With transition-state theory on PBEsol, we obtain for a single Cu adatom at a densely packed step edge of Rh(100) (remark: the same calculation in r2SCAN+rVV10 missed its lab check on barriers) a k_terrace per path for hopping (T = 25 °C) of 6.3 s⁻¹, a k_terrace per path for hopping (T = 100 °C) of 1500 s⁻¹, a k_terrace per path for hopping (T = 250 °C) of 720000 s⁻¹ and a k_terrace per path for hopping (T = 400 °C) of 2.2e+07 s⁻¹.
With transition-state theory on r2SCAN+rVV10, we obtain for a single Cu adatom at a type-A step edge (square microfacet) of Al(111) (remark: this method missed its lab check on barriers; only a scale, as the barrier is under 3 kT) a k_terrace per path for hopping (T = 25 °C) of 4.7e+11 s⁻¹, a k_terrace per path for hopping (T = 100 °C) of 6.6e+11 s⁻¹, a k_terrace per path for hopping (T = 250 °C) of 9.7e+11 s⁻¹ and a k_terrace per path for hopping (T = 400 °C) of 1.2e+12 s⁻¹.
Calculations on a single Cu adatom at a densely packed step edge of Ag(100) with transition-state theory on RPBE with r2SCAN+rVV10's prefactor (remark: the same calculation in r2SCAN+rVV10 missed its lab check on barriers) yield a k_terrace per path for hopping (T = 25 °C) of 4900 s⁻¹, a k_terrace per path for hopping (T = 100 °C) of 290000 s⁻¹, a k_terrace per path for hopping (T = 250 °C) of 3.2e+07 s⁻¹ and a k_terrace per path for hopping (T = 400 °C) of 4.2e+08 s⁻¹.
With transition-state theory on RPBE with PBEsol's prefactor, we obtain for a single Cu adatom at a type-A step edge (square microfacet) of Ru(0001) (remark: the same calculation in r2SCAN+rVV10 missed its lab check on barriers; only a scale, as the barrier is under 3 kT) a k_terrace per path for hopping (T = 100 °C) of 1e+11 s⁻¹, a k_terrace per path for hopping (T = 250 °C) of 2.5e+11 s⁻¹ and a k_terrace per path for hopping (T = 400 °C) of 3.9e+11 s⁻¹.